Calculated properties

Within HSEsol, cubic Ni4N (Pm-3m) is found to have a theoretical band gap of 0.00 eV.